When a surface Si atom (bonded to 5 O; 2.0 Å below the adsorbate-free surface's top heavy atom) beside reacted SiPh(OMe)3 (split into C8H11O2Si (on O) and CH3O (on Si)) on dehydrated amorphous SiO2 with strained, exposed Si sites and 1.4 free OH/nm² (coverage 0.69 per nm²) is calculated with r²SCAN ΔSCF on r²SCAN+rVV10 geometries (remark: its lab check passed, but had no case like this; one small patch, and a learned potential made the glass; the surface is metastable, as it has a lower form; other products may be lower), the Si 2p3/2 binding energy (referenced to the vacuum level of the adsorbate-free surface, calibrated to one measured line) is 109.55 eV, the Si 2p3/2 BE shift from the substrate signal is 0.74 eV, the Si 2p3/2 initial-state shift vs. the substrate line is 0.96 eV and the screening component of the substrate-referenced silicon 2p3/2 binding-energy shift is -0.22 eV.
We ran HSE06 ΔSCF on r²SCAN+rVV10 geometries on a surface Si atom (bonded to 3 Si, and to Mg of the adsorbate; 0.1 Å above the adsorbate-free surface's top heavy atom) beside the adsorbed product of the step Si-H* + MgCp2 → Si-Mg(C5H5)* + CpH on H–Si(100)(2×1) with one Si–H bond per dimer atom (coverage 0.85 per nm²) (remark: its lab check passed, but had no case like this; the product may have lower forms) and found that its Si 2p3/2 binding energy (referenced to the vacuum level of the adsorbate-free surface, calibrated to one measured line) is 103.66 eV and its Si 2p3/2 BE shift from the substrate signal is -0.25 eV.